Calculated properties

Task: estimate the LDA result for the gallium boride GaB<sub>2</sub> (P6/mmm) (at the lattice parameters of AlB<sub>2</sub>) (remark: without LO-TO splitting).
Answer: top zone-centre optical mode 976 cm^-1

Q: What does PBEsol give for the rubidium lithium tungsten oxide RbLiWO<sub>4</sub> (I-4) ([001] axis strained uniaxially by -3.6%) (remark: without LO-TO splitting)?
A: The top zone-centre optical mode is 944 cm^-1.

Q: What does r2SCAN give for CdHgSeTe (R3m) (+1% (0001) biaxial strain) (remark: without LO-TO splitting)?
A: The top zone-centre optical mode is 167 cm^-1.

Q: What does r2SCAN give for D019 WCo<sub>3</sub> (P6<sub>3</sub>/mmc) ([0001] axis strained uniaxially by -3%) (remark: without LO-TO splitting)?
A: The top zone-centre optical mode is 326 cm^-1.

Task: estimate the PBEsol result for the aluminum telluride Al<sub>2</sub>Te<sub>3</sub> (Cc) (at 1.5 GPa) (remark: without LO-TO splitting).
Answer: top zone-centre optical mode 360 cm^-1

Task: estimate the PET-MAD-S 1.6+D3(BJ) (machine-learned potential) result for Sc2YAlO6 (R-3) (remark: without LO-TO splitting).
Answer: top zone-centre optical mode 676 cm^-1

Task: estimate the PBEsol result for Au2HgSnSSe3 (Cm, monoclinic) (remark: without LO-TO splitting).
Answer: top zone-centre optical mode 298 cm^-1

Task: estimate the PBEsol result for the strontium magnesium gallium germanide SrMgGaGe<sub>2</sub> (I-4m2) (remark: without LO-TO splitting).
Answer: top zone-centre optical mode 256 cm^-1

Q: What does rVV10 give for P2Se3 (P-3m1) (on the lattice of As2Se3) (remark: without LO-TO splitting)?
A: The top zone-centre optical mode is 300 cm^-1.

Task: estimate the MACE-MPA-0+D3(BJ) (machine-learned potential) result for the magnesium mercury zinc sulfide MgHgZn<sub>2</sub>S<sub>4</sub> (P3m1) (remark: without LO-TO splitting).
Answer: top zone-centre optical mode 357 cm^-1

Task: estimate the PET-OMat-S+D3(BJ) (machine-learned potential) result for Hg<sub>5</sub>S<sub>2</sub>Te<sub>3</sub> (Imm2) (remark: without LO-TO splitting).
Answer: top zone-centre optical mode 238 cm^-1

Q: What does PBEsol give for Ti2CuGe (P4/mmm) (+1% biaxial strain in the (001) plane) (remark: without LO-TO splitting)?
A: The top zone-centre optical mode is 324 cm^-1.